Calculated properties

[HSE06 with spin–orbit coupling] GaN/In0.1875Al0.8125N on GaN(10−10): calculated band gap of GaN = 3.22 eV
[r2SCAN+rVV10] Pm-3m YPd3 (100) on Pnma BaH2 (001), coincidence cell 2 (remark: this method failed a lab check: work of separation): work of separation (WoS) = 1.80 J/m²